- α-quartz SiO2(0001) with 9.7 geminal silanols per nm², etch step (*O)2Si(OH)2 + HF(g) + HF(g) → (*O)2SiF(OH) + HF(g) + H2O(g) (HF replacing OH, with a second HF as the proton's relay), 1.44 nm² cell: ωB97M-V//r²SCAN+rVV10 with a CCSD(T) cluster correction (remark: r2SCAN+rVV10 missed its lab check on barriers) activation barrier (from the adsorbed state) 0.86 eV, transition-state energy (relative to the separated reactants) 0.07 eV, reverse barrier (from the adsorbed products) 1.20 eV, overall barrier (largest rise from any state to a later one, desorption included) 1.03 eV
- 2×1 reconstruction of the clean Si(001) surface, reaction SiH2Br2(g) → SiH2Br* + Br* (dissociative adsorption; the two halves go to the two atoms of one dimer) at whichever two nearby dimer atoms give the lowest path (bare Si and bare Si), 2.36 nm² surface cell: RPBE//r²SCAN+rVV10 (remark: r2SCAN+rVV10 missed its lab check on barriers) activation barrier (from the adsorbed state) 0.05 eV, transition-state energy (relative to the separated reactants) 0.06 eV, reverse barrier 1.69 eV